With HSE06, we obtain for Mg4 O3 Se1 (Pm-3m) (remark: doubtful: the cell and its end members may not have kept one structure) an energy of mixing ΔE_mix (reference states: MgO and MgSe, both in space group Fm-3m) of 552.2 meV per atom.